ferric chloride (FeCl₃), sheet
functional: r2SCAN+rVV10
remark: not the ground state
IP: 7.79 eV

Mo2 S6 W1, sheet
functional: HSE
IP: 6.29 eV

copper(II) chloride (CuCl₂), sheet, +1.2% uniaxial strain in its plane, at right angles to a shortest lattice vector
functional: GGA-PBEsol
IP: 6.41 eV

Ge2SSe, sheet
functional: HSE06@PBE
IP: 4.53 eV

indium monosulfide (InS), sheet
functional: HSE06@PBE
IP: 6.85 eV

americium oxybromide (AmOBr), sheet, +0.75% biaxial strain in its plane
functional: HSE
IP: 6.63 eV

WMoO6, sheet, +2% biaxial strain in its plane
functional: PBE0@PBE
remark: doubtful
IP: 10.41 eV

tin disulfide (SnS₂), sheet
functional: LDA
IP: 6.88 eV